the gas-phase dissociative electron attachment e⁻ + ICl2 → ICl + Cl⁻ by CCSD(T)//ωB97X-D3(BJ) (remark: not checked against measurements) → thermochemical reaction threshold ΔE(0 K) -2.74 eV
an adlayer of CHC on Si-terminated TaSi2(10-12), 1.53 nm² cell by r2SCAN+rVV10//rev-vdW-DF2 (remark: not checked against measurements; the surface itself rearranges) → integral formation energy per adsorbate at 6.5 nm⁻², CH4(g)/H2(g) references 3.13 eV, integral formation energy per adsorbate at 9.2 nm⁻², CH4(g)/H2(g) references 3.40 eV, integral formation energy per adsorbate at 11.8 nm⁻², CH4(g)/H2(g) references 3.77 eV
gaseous ZrF2(OH)2, name: difluorodihydroxozirconium by ωB97M-V//ωB97X-D3(BJ) (remark: not checked against measurements) → IE_v 12.20 eV, AIE 11.27 eV
Ru(0001), with a quarter layer of O in hcp hollows (2×2), C atom (bonded to H, 2 C and Ru; one of 5 alike) of intact adsorbed RuCpEt(CO)2, coverage 0.99 per nm² by r2SCAN on r2SCAN+rVV10 geometries (remark: at best metastable, as a reacted form is lower) → net Bader charge of the carbon atom in the ground state -0.13 e, Bader charge of C with the core hole (hole charge included) -1.24 e, screening electrons gained by the adsorbate with the core hole (Bader count, which overstates charge transfer) 0.75, spread of the C 1s initial-state shifts across like atoms (highest minus lowest) 0.27 eV
tetragonal MoSi2 (space group I4/mmm), free-standing 1.17 nm thick (001) film, 9 atomic layers, Si termination top and bottom, bulk-truncated d12(Si–Mo) = 1.29 Å, ordered Cl adatoms (9.7 nm⁻²) on the top face only, 300 K, I ∥ [010] by RPBE on rescaled r2SCAN geometries (remark: not checked against measurements; the adsorbed atoms are so close that they probably repel and overlap) → Sharvin conductance per unit width with EF shifted by -0.2 eV 6.06 G₀/nm, Sharvin conductance per unit width with EF shifted by -0.1 eV 5.38 G₀/nm, Sharvin conductance per unit width with EF shifted by +0.1 eV 5.80 G₀/nm, Sharvin conductance per unit width with EF shifted by +0.2 eV 6.05 G₀/nm
*HCOO → *CO2 + *H over W(110) by harmonic transition-state theory on rev-vdW-DF2 (remark: this method missed its lab check on barriers) → log10 of the forward rate constant in s⁻¹ at 200 °C 8.1, log10 of the forward rate constant in s⁻¹ at 300 °C 9.1, log10 of the forward rate constant in s⁻¹ at 400 °C 9.8, lg(k_rev/s⁻¹) at 300 °C, site-normalised, unit coverages 6.2
wz-AlN with a cation-site La concentration of 16.7%, (0001)-oriented film at -3% biaxial strain, single Al40La8N48 special quasirandom structure by r2SCAN+rVV10 → mean Al charge state from Bader partitioning, positive for electron loss 2.49 e, mean La charge state from Bader partitioning, positive for electron loss 1.79 e, mean N charge state from Bader partitioning, positive for electron loss -2.37 e
wz-BeO with a cation-site Zn concentration of 16.7%, zero stress, one Be40Zn8O48 special quasirandom structure (SQS) by GGA-PBEsol (remark: not checked against measurements) → kt^2 0.9 %
Si(001)-(2×1):H surface, apart from the reacting sites, reaction NH3(g) → NH2* + H* (dissociative adsorption) at the two atoms of one dimer (bare Si and bare Si), 2.36 nm² surface cell by HSE06-D3(BJ)//r2SCAN+rVV10 (remark: not checked against measurements) → adsorption energy before reaction, E(adsorbed) − E(separated) -1.43 eV, reaction energy relative to the separated reactants -2.36 eV
hexagonal SiC (space group P63mc), Si vacancy at the Si core of the basal 30° Shockley partial, 4H polytype, Burgers vector 1/3⟨1-100⟩, line along ⟨11-20⟩, glide plane (0001), core structure: glide set, with its core atoms paired along the line, one defect per 12.3 Å of line by r²SCAN (remark: not checked against measurements; a neighbour fills the vacancy at the core or in the bulk) → (+2/+1) transition level above the bulk valence band maximum for the defect at the dislocation core 0.71 eV, (+1/0) transition level above the bulk valence band maximum for the defect at the dislocation core 1.11 eV, (0/-1) transition level above the bulk valence band maximum for the defect at the dislocation core 1.30 eV, (-1/-2) transition level above the bulk valence band maximum for the defect at the dislocation core 1.99 eV, charge transition level ε(+2/+1) in the bulk, relative to the VBM 0.93 eV, charge transition level ε(+1/-1) in the bulk, relative to the VBM 1.42 eV
fragmentation of an isolated HfCl3(OCH2CF3) molecule into HfCl3⁻ and OCH2CF3 upon electron attachment by PBE0-D3(BJ)//ωB97X-D3(BJ) (remark: not checked against measurements) → thermochemical reaction threshold ΔE(0 K) 4.00 eV
a stack of MoSe2, MoSe2 and WSe2 (bottom to top) in AbA BcB AbA stacking, sites lettered from the bottom, anions in capitals, strained to a common lattice by DFT-LDA (remark: not checked against measurements; the LDA lacks long-range dispersion) → interlayer binding energy Eb per interface 12.94 meV/Å²
monoclinic HfO2 (space group P21/c), V_O-Mg_Hf complex, charge 0, on the O site with 3 Hf at 2.04 to 2.14 Å, atom: Mg with 6 O at 2.05 to 2.28 Å, part of the defect by PBEsol ΔSCF on r2SCAN geometries (remark: such values missed their lab check, which had only other elements; the frozen core may make Mg's shifts 10 to 20% too large) → Mg 2p core-level binding energy shift relative to substitutional Mg on the Hf site in charge state -2 0.62 eV
Zr(OH)3-NHZr(OH)3 in water, before any attack on the bond shown by the dash, its lowest tautomer has a proton moved by B3LYP-D4/C-PCM → Zr–N distance to the leaving group 2.279 angstrom
Sb on the Si site at the (111) twin boundary in MnP-type NiSi, site of lowest segregation energy, one solute atom per 1.14 nm² by r²SCAN → distance between the antimony solute and its closest nickel neighbor 2.43 angstrom, distance between the antimony solute and its closest silicon neighbor 2.79 angstrom, atoms-in-molecules (AIM) charge of the Sb solute atom 0.30 e, Sb solute Voronoi volume 14.6 Å3
α-cristobalite SiO2(101) with 4.9 Si-H per nm², reaction Si-H* + SiMe3(NMe2) → Si-SiMe3* + HNMe2 (SiMe3(NMe2) = (dimethylamino)trimethylsilane), 1.63 nm² cell, gas at 10 Pa by transition-state theory on HSE06-D3(BJ)//r2SCAN+rVV10 (remark: r2SCAN+rVV10 missed its lab check on sticking probabilities; with estimated vibrations) → log10 of the net rate per site in s⁻¹ at 150 °C, for this reaction in the absence of competing ones -20.8, log10 of the net rate per site in s⁻¹ at 250 °C, for this reaction in the absence of competing ones -17.4, log10 of the net rate per site in s⁻¹ at 350 °C, for this reaction in the absence of competing ones -15.0, log10 of the net rate per site in s⁻¹ at 450 °C, for this reaction in the absence of competing ones -13.3
monoclinic Ga2O3, N_i, spin state with total moment 0 μB for defect charge +3 and 1 μB for defect charge +2, metastable form of the defect at charge +3 by DD-r2SCAN (remark: the same atoms are lower as another defect) → ΔQ (+3/+2) 2.93 amu^½ Å, max. atomic displacement, +3/+2 0.18 angstrom
reaction CHF2CF2⁺(g) → C2F4⁺(g) + H(g), parent molecule: 1,1,2,2-tetrafluoroethyl radical by ωB97M-V//ωB97X-D3(BJ) (remark: not checked against measurements) → dissociation energy at 0 K 3.07 eV
a 5-atom Pt cluster on bare tetragonal W2N(001), of the β-Mo2N type, lowest form found, unreacted with the surface by r2SCAN+rVV10 (remark: this method missed its lab check; rests on an intact structure that is metastable against reacting with the surface; the program warned about an electronic state; the slab's magnetism may be an artefact; the surface is metastable, as it has a lower form) → energy gain per atom on clustering of isolated adatoms (positive if clustering is favorable) -0.03 eV, E_detach (one atom to an isolated adatom) 0.49 eV, formation energy per atom relative to the bulk metal -0.45 eV, E_bind per atom, free-atom reference (positive = stable) 6.56 eV, energy to split into supported clusters of 3 and 2 atoms 2.03 eV
titanium-doped Hf0.5Zr0.5O2 in the polar Pca2_1 phase, Ti on 12.5% of cation sites, unstressed, a single quasi-random Hf14Zr14Ti4O64 supercell, uniform P reversal in which polar and spacer layers trade places by r2SCAN+rVV10 (remark: not checked against measurements) → ΔE(reversed − initial), same dopant site occupancy 0.1 meV per formula unit, half of the polarisation reversal 2P_s along the c-axis 52.4 μC cm⁻²
clean Mo(110), inhibitor layer of phenylphosphonic acid (bound by PhPO3H2 → PC6H6O3* + ½ H2), 1.54 nm² supercell by r2SCAN+rVV10 (remark: this method missed its lab check on layers' densities and losses) → incremental reaction energy per molecule from 0 to 0.7 molecules per nm² -5.24 eV, incremental reaction energy per molecule from 0.7 to 1.3 molecules per nm² -5.35 eV, incremental reaction energy per molecule from 1.3 to 2 molecules per nm² -5.62 eV, incremental reaction energy per molecule from 2 to 2.6 molecules per nm² -1.59 eV
the gas-phase dissociative ionization e⁻ + HfF2(NH3) → HfF2 + NH3⁺ + 2 e⁻ by CCSD(T)//ωB97X-D3(BJ) (remark: not checked against measurements; the spin-orbit correction may lower a closed shell slightly too much) → thermochemical reaction threshold ΔE(0 K) 10.99 eV
trimethyl(pyrrolidino)silane adsorbed on bare α-MoO3(010), 0.77 intact molecules per nm² by r2SCAN+rVV10 (remark: the gap nearly closes, so it's sensitive to the cell and method; at best metastable, as a reacted form is lower in r2SCAN+rVV10) → substrate deformation energy E_def,sub 0.07 eV, adsorbate strain energy (distortion/interaction analysis) 0.14 eV, ΔE_int of the deformed adsorbate and slab -1.12 eV, nonlocal dispersion contribution to the adsorption energy -0.44 eV
Ru_i in amorphous Si4O5N2, EF = Eg/2 above the VBM by DD-PBE0 on r2SCAN geometries (remark: not checked against measurements; a learned potential made the glass) → minimum-energy charge state q 0.00 e